PBEsol run on cubic FeRuZrSc (space group F4̄3m, no. 216), ε_biax = -0.75% in the (001) plane finished: minimum optical phonon frequency ω_min at the Γ point (imaginary modes negative) = 182.2 1/cm
PBEsol run on monoclinic HfLi₂Sr₂Se₅ (space group C2/m, no. 12) finished: minimum optical phonon frequency ω_min at the Γ point (imaginary modes negative) = 33.27 1/cm
PBEsol run on cubic SnAg₂H₆ (space group Fm3̄m, no. 225) finished: minimum optical phonon frequency ω_min at the Γ point (imaginary modes negative) = -1093 1/cm
PBEsol run on SnSe3 (space group P4/mmm) (remark: doubtful) finished: minimum optical phonon frequency ω_min at the Γ point (imaginary modes negative) = 54.98 1/cm
HSE06+D3(BJ) run on rhombohedral Sn₂HfS₆ (space group R3̄, no. 148), P = 0.5 GPa finished: minimum optical phonon frequency ω_min at the Γ point (imaginary modes negative) = 38.11 1/cm
r2SCAN run on hexagonal LiAgNaSb (space group P6₃mc, no. 186), ε_biax = -0.5% in the (0001) plane finished: minimum optical phonon frequency ω_min at the Γ point (imaginary modes negative) = 39.18 1/cm
SevenNet-l3i5 (machine-learned potential) run on tetragonal Al₂AgSc₃ (space group P4/mmm, no. 123), using the Sc₃CuAl₂ cell parameters finished: minimum optical phonon frequency ω_min at the Γ point (imaginary modes negative) = 89.80 1/cm
PBEsol run on tetragonal RhIrW₂ (space group I4/mmm, no. 139) finished: minimum optical phonon frequency ω_min at the Γ point (imaginary modes negative) = 131.0 1/cm, ρab (phonon-limited, 300 K) = 7.310 μΩ cm, phonon-limited resistivity along the c axis at 300 K = 8.037 μΩ cm, EPC constant λ = 0.353, electron mean free path at 300 K = 12.42 nm